DFT results

r2SCAN meta-GGA predicts that a (0 2 1) slab of Sr3In2Ge [#63] (Sr termination above SrGe and In) has a vacuum work function of 2.27 eV.

r2SCAN meta-GGA gives a (0001) slab of MAX-phase niobium gallium carbide (Nb termination above C) a vacuum work function of 4.67 eV.

r2SCAN meta-GGA gives a (1 0 1) slab of Sc3RuSi3 [#62] (Ru termination above ScSi) a vacuum work function of 3.58 eV.

r2SCAN meta-GGA predicts that a (1 1 0) slab of L12 TiZn3 [#221] (2 Zn termination above TiZn) has a vacuum work function of 4.15 eV.